Calculated properties

* Q³ α-cristobalite SiO2(101) surface (4.9 SiOH nm⁻²), band of the O-H stretch of weakly hydrogen-bonded OH bonded to Si (2 modes per cell) at the reacting site after the step Ta-O-H* + HfCl4 → Ta-O-HfCl3* + HCl (earlier: TaCl5 binds at O-H and loses Cl as HCl, then H2O replaces the grafted group's Cl with OH, releasing HCl (four times)), slab model with a cell area of 1.6 nm²: r2SCAN+rVV10 (remark: such values missed their lab check in r2SCAN+rVV10; the product may have lower forms; rough for a hydrogen-bonded group) anharmonic wavenumber (Morse estimate) 3522 cm-1